r2SCAN and HSE06 gives rhombohedral ScCrS3 [R-3, #148] a highest infrared-active longitudinal optical mode frequency of 405 cm^-1.

r2SCAN and r2SCAN+rVV10 gives monoclinic PtSnF6 [C2/m, #12] a highest infrared-active longitudinal optical mode frequency of 699 cm^-1.

r2SCAN and r2SCAN+rVV10 gives BaMgBiF [P4/nmm] a highest infrared-active longitudinal optical mode frequency of 300 cm^-1.

r2SCAN+U and HSE06 predicts that ZnFeP2O7 [P-1] has a highest infrared-active longitudinal optical mode frequency of 1240 cm^-1.